DFT results

r2SCAN predicts that ordered Nb₂Mo₀.₅W₀.₅CN₂ [Cm] has a density of states within about 0.4 eV of the Fermi level of 0.177 states/eV per atom, a highest zone-centre vibration of the computed cell of 664.1 cm⁻¹ and an energy of mixing from Nb2WCN2 and Nb2MoCN2 in the Amm2 structure of -0.833 meV/atom.